Hf3ZrIn2C2 (P3m1) by DFT (r2SCAN) -> bulk modulus 136 GPa
monoclinic K5InBr6 (C2/m) by hybrid DFT (HSE06) -> calculated least direct gap 4.30 eV, calculated band gap with spin-orbit coupling 4.26 eV